Cu3TaSe2S2 (space group F-43m) was studied in HSE06, where its theoretical band gap equals 2.66 eV.

BC2N (space group Cm) was studied in r2SCAN+rVV10, where its formation energy equals -0.60 eV per atom.

The (110) surface of LiPd2Si (space group Fm-3m) was studied in r2SCAN, where its work function equals 4.13 eV.

VLi2B4 (space group R-3m) was studied in r2SCAN, where its bulk modulus equals 78 GPa.